Calculated properties

Formula & Symmetry & System & Theory & Theoretical band gap Eg [eV] \\
\hline
In3Pd2Ca3Ge & P-62m, no. 189 & (10-10)-oriented surface, 19.7 Å film & HSE06 & 0.00 \\